Computed values

1. amorphous phase of In-Ga-Zn-O with 2:1:3 cation stoichiometry, O atom (bonded to 2 In and 1 Ga; 2.96 Å from the defect) at an O vacancy (charge 0; the missing O was bonded to 2 In and 1 Zn; nearest metals In at 2.0 Å, Zn at 2.3 Å, In at 2.6 Å, Zn at 2.6 Å and In at 3.0 Å): LAK on r²SCAN geometries (remark: such values missed their lab check; a learned potential made the glass; it may ionize in a larger cell; the sign means little, as η is near 1) nuclear quadrupole coupling constant C_Q of ¹⁷O 4.66 MHz
2. a-InGaO (In:Ga = 2:1), O atom (bonded to 2 In and 1 Ga; 2.93 Å from the defect) at an O vacancy holding one H (charge +1; as H on metal; the missing O was bonded to 1 In and 2 Ga; nearest metals Ga at 1.8 Å, Ga at 2.0 Å, In at 2.6 Å, In at 3.3 Å and In at 3.3 Å): LAK on r²SCAN geometries (remark: such values missed their lab check; a learned potential made the glass) nuclear quadrupole coupling constant C_Q of ¹⁷O 5.68 MHz
3. a-GaZnO (Ga:Zn = 1:5), O atom (bonded to 1 Ga and 3 Zn at 1.91 to 2.08 Å), pristine, quenched model 6: LAK on r²SCAN geometries (remark: such values missed their lab check; a learned potential made the glass) nuclear quadrupole coupling constant C_Q of ¹⁷O -3.22 MHz
4. a-InGaO (In:Ga = 1:5), O atom (bonded to 3 Ga; 3.14 Å from the defect) at an O vacancy holding one H (charge -1; as H on metal; the missing O was bonded to 1 In and 2 Ga; nearest metals Ga at 1.7 Å, In at 1.9 Å, Ga at 2.1 Å, Ga at 3.1 Å and Ga at 3.6 Å): LAK on r²SCAN geometries (remark: such values missed their lab check; a learned potential made the glass; metals trap two of the electrons, and in HSE06 such forms are almost never as stable as charge +1) nuclear quadrupole coupling constant C_Q of ¹⁷O 5.09 MHz
5. amorphous phase of In-Ga-Zn-O with 3:1:1 cation stoichiometry, O atom (bonded to 2 In and 1 Zn; to 3 In and 1 Zn without the defect; 3.88 Å from the defect) at interstitial H (charge +1; as a hydroxyl; nearest metals Zn at 2.4 Å, Zn at 2.4 Å, In at 2.7 Å, In at 2.9 Å and Ga at 3.0 Å): DFT (r2SCAN) (remark: such values missed their lab check; a learned potential made the glass; the sign means little, as η is near 1) nuclear quadrupole coupling constant C_Q of ¹⁷O -4.16 MHz, η (EFG) 0.96
6. amorphous In-Ga-Zn oxide (In:Ga:Zn = 1:3:6), O atom (bonded to 1 In, 1 Ga and 2 Zn; 3.55 Å from the defect) at interstitial H (charge +1; as a hydroxyl; nearest metals Zn at 2.2 Å, Zn at 2.4 Å, Ga at 2.4 Å, In at 2.7 Å and Zn at 2.8 Å): DFT (r2SCAN) (remark: such values missed their lab check; a learned potential made the glass; the sign means little, as η is near 1) nuclear quadrupole coupling constant C_Q of ¹⁷O 4.32 MHz, η (EFG) 0.96
7. a-InZnO (In:Zn = 1:2), O atom (bonded to 3 In and 1 Zn; 2.96 Å from the defect) at an O vacancy holding one H (charge -1; as H on metal; the missing O was bonded to 3 In and 1 Zn; nearest metals In at 2.2 Å, In at 2.2 Å, Zn at 2.3 Å, In at 2.3 Å and In at 3.1 Å): LAK on r²SCAN geometries (remark: such values missed their lab check; a learned potential made the glass; it may ionize in a larger cell; metals trap two of the electrons, and in HSE06 such forms are almost never as stable as charge +1) nuclear quadrupole coupling constant C_Q of ¹⁷O 1.70 MHz
8. amorphous phase of In-Ga-Zn-O with 1:4:1 cation stoichiometry, O atom (bonded to 3 Ga; 2.94 Å from the defect) at an O vacancy holding one H (charge +1; as H on metal; the missing O was bonded to 3 Ga; nearest metals Ga at 1.7 Å, Ga at 1.9 Å, Ga at 2.4 Å, Ga at 3.6 Å and Ga at 3.8 Å): HSE06 on r²SCAN geometries (remark: such values missed their lab check; a learned potential made the glass) nuclear quadrupole coupling constant C_Q of ¹⁷O 4.23 MHz